{"formula": "Si-N bond cleavage in Si(OH)3-N(SiH3)2 (silicon nitride cluster model) by CH3COOH in water", "case": "1 M etchant, 3 more waters treated explicitly, associative channel", "xc": "ωB97M-V/C-PCM//B3LYP-D4", "remark": "this method missed its lab check", "Gibbs free energy of the reactant complex relative to the separated reactants at 25 °C [kJ mol⁻¹]": 17.0, "first transition-state free energy referenced to the reactants at infinite separation (silicon–oxygen bond formation, 25 °C) [kJ mol⁻¹]": 83.3, "free energy of the adduct intermediate relative to the isolated reactants at 25 °C [kJ mol⁻¹]": 51.8, "ΔG‡(TS2) with respect to the separated reactants for Si–N bond scission at 25 °C [kJ mol⁻¹]": 52.3, "Gibbs free energy of the product complex relative to the separated reactants at 25 °C [kJ mol⁻¹]": 15.0}
{"formula": "Ge–Ge bond scission by OH⁻ in water for the germanium model cluster Ge(GeH3)(OH)2–GeH3", "case": "1 additional explicit water molecule(s), etchant 1 mol/L, associative pathway", "xc": "ωB97M-V/C-PCM//B3LYP-D4", "remark": "this method missed its lab check; with so few waters the separated reactants lie too high, so the etchant seems too reactive", "Gibbs free energy of the reactant complex relative to the separated reactants at 25 °C [kJ mol⁻¹]": -23.3, "Gibbs free energy of the first transition state (Ge-O bond formation and H transfer) relative to the separated reactants at 25 °C [kJ mol⁻¹]": -2.9, "free energy of intermediate 1 (adduct) at 25 °C with respect to the separated reactants [kJ mol⁻¹]": -14.1, "free energy of the second transition state (Ge–Ge bond breaking) with respect to the isolated reactants at 25 °C [kJ mol⁻¹]": -2.9, "G_rel of intermediate 2 after bond scission and attachment of a new group to the center (25 °C, reference: separated reactants) [kJ mol⁻¹]": -6.3, "TS3 free energy referenced to the free reactants (H transfer, 25 °C) [kJ mol⁻¹]": 21.4}